First-principles data

At the LDA level, As2O5 in Fdd2 (-1.2% biaxial strain in the (100) plane) shows a theoretical lowest direct band-gap energy E$_{dir}$ of 2.552 eV.